Simulation summary

rhombohedral Sn4Se7S (R3m, No. 160) | HSE06 | mixing energy relative to SnS2 and SnSe2 in the Fd-3m structure: 2.754 meV/atom | harmonic average of the effective mass of holes over crystal directions: 0.653 m_e